Calculated properties

r2SCAN+rVV10 run on C13H7Cl2N2O2 (space group P-1) finished: VB1–VB2 splitting in the spin channel of the VBM = 0.57 eV
r2SCAN meta-GGA run on Cu2BiS3 (space group Fdd2) finished: ΔEf = -0.28 eV per atom
r2SCAN meta-GGA run on MnV3 (space group R-3m) finished: ε″ (interband, 3 eV) = 23, ε″ (interband, 5 eV) = 9.4
r2SCAN meta-GGA run on AlIrNiHf (space group F-43m) finished: ε″ (interband, 0.5 eV) = 30, ε″ (interband, 0.75 eV) = 97, ε″ (interband, 1 eV) = 63, ε″ (interband, 1.25 eV) = 19, ε″ (interband, 1.5 eV) = 15, ε″ (interband, 2 eV) = 14
r2SCAN meta-GGA run on GaRuNi2Sc4 (space group R-3m) finished: avg. Bader vol. (Sc) = 10.9 Å³, avg. Bader vol. (Ni) = 20.3 Å³, avg. Bader vol. (Ru) = 25.2 Å³, avg. Bader vol. (Ga) = 23.8 Å³
r2SCAN meta-GGA run on CoZrSi2 (space group Immm) finished: ρλ along the worst axis = 30.6 ×10⁻¹⁶ Ω m²
r2SCAN meta-GGA run on AuSr2Ba6 (space group Fm-3m) (remark: metallic, and in good metals electrons carry most of the heat) finished: ratio of bulk modulus to shear modulus = 2.06, longitudinal acoustic velocity = 2.11 km/s, transverse sound velocity = 1.14 km/s, average speed of sound = 1.28 km/s, Debye temperature θD = 97 K, minimum phonon thermal conductivity = 0.16 W m⁻¹ K⁻¹
r2SCAN meta-GGA run on Ga4Co5Nb (space group P4/mmm) finished: largest sphere-integrated spin magnetic moment = 1.36 Bohr magnetons